cubic indium germanate, substitutional rhenium impurity at the indium site, sublattice concentration 1/8 by DFT-r2SCAN → lattice constant a 9.714 Å, mean distance from the doped site to its 2 nearest neighbours 2.099 Å, change in volume per atom -0.767 %
TiSnSi2O8 [Pmmm] by DFT-r2SCAN → mean electron mass 1.03 m_e
LaTl2BiSe4 [P2/m], neutral Bi vacancy, 32-atom cell by HSEsol (remark: doubtful: a missing or small moment may come from starting with too little spin, or none) → theoretical gap between filled and empty levels 0.000 eV, net spin moment of the cell 0.000 μB, largest spin moment on one atom 0.000 μB
(1 0 0) YAu3Ga2 surface [C2/m], slab thickness = 15.2 Å by DFT-r2SCAN → mean distance to the nearest neighbour 2.654 Å, distance between the film's outermost nuclei 14.40 Å, shortest distance between two atoms 2.523 Å
Cd6HgS3Te4 [R3m], neutral missing cadmium atom (site 1 of 6), 42-atom simulation cell by DFT-PBEsol (remark: doubtful) → net spin moment of the cell 0.386 μB, largest spin moment on one atom 0.057 μB
RbKH2I4 [I422] by AM05 → energy of formation -0.82 eV/atom
(11-20) LiMnIrO6 surface [P312], slab thickness = 10.0 Å by DFT-HSE06 → electron affinity 6.42 eV
SrMgZnGe2 [I-4m2], neutral Ge-on-Zn antisite, 25-atom cell, from the pure elements by DFT-HSE06 (remark: doubtful: it includes the strain energy of another functional's geometry) → defect formation energy 1.09 eV
ZnAl4GeN6 [Cm], substitutional phosphorus impurity at the nitrogen site (site 4 of 4), sublattice concentration 1/18 by DFT-HSE06 → theoretical widest gap near the Fermi level 3.414 eV, theoretical gap between filled and empty levels 3.414 eV
Pd2Au2Bi, thin (100)-oriented layer, around 14 Å in thickness, indices relative to the ordered structure's axes by DFT-r2SCAN → density of states within about 0.2 eV of the Fermi level 0.403 states/eV per atom
CsRbC2 [Pnma], neutral missing cesium atom, 32-atom simulation cell by DFT-HSE06 → theoretical widest gap near the Fermi level 4.435 eV, theoretical gap between filled and empty levels 0.000 eV, net spin moment of the cell 1 μB, largest spin moment on one atom 0.059 μB
(0 0 1) wolframite-type iron vanadate surface, slab thickness = 7.1 Å by DFT-r2SCAN (remark: not the ground state) → theoretical band gap 0.83 eV; vs expt.: bulk FeVO4 (phase I, P-1): band gap 2.1 eV
(10-10) Ti2Al surface [P63/mmc], slab thickness = 15.6 Å by DFT (LDA) → work function 4.07 eV
In6AlP3As4 [Cm], neutral In vacancy (site 4 of 6), 42-atom cell, from the pure elements by DFT-HSE06 (remark: doubtful: it includes the strain energy of another functional's geometry) → defect formation energy 1.78 eV
TiSn3S8 [P2/m], 2D sheet, 1 monolayer by N12-SX → ionization energy 7.02 eV
(11-20) Fe4PtNi3 surface [R3m], slab thickness = 6.4 Å by DFT-r2SCAN → theoretical band gap 0.00 eV